Simulation summary

When Fe_i in β-silicon nitride (charge state +2, 4 unpaired electrons) is calculated with r2SCAN meta-GGA (remark: rough, as an atom is too loosely held to be harmonic), the longitudinal force constant ΦL(Fe–N) for the 4 N atoms nearest to Fe is -0.7 eV/Å² and the bond-stretching force constant k between Fe and its 5th through 6th closest N atoms is -0.6 eV/Å².